Ta substituting for Ti at the (131) twin boundary in C54 TiSi2, 1.37 solute atoms per nm², with a the shortest axis and c the longest
functional: PBEsol
remark: not checked against measurements; the solute's site lies off the boundary plane
segregation energy from the same sort of site in bulk TiSi2 (negative if bound) at the most stable site: 0.07 eV